First-principles data

LaTe/SiGe(001)
functional: DFT-r2SCAN
specific interface energy γ$_i$: 0.47 J/m²

HfSi/β-Ga$_2$O$_3$(100)
functional: DFT-r2SCAN
specific interface energy γ$_i$: -0.77 J/m²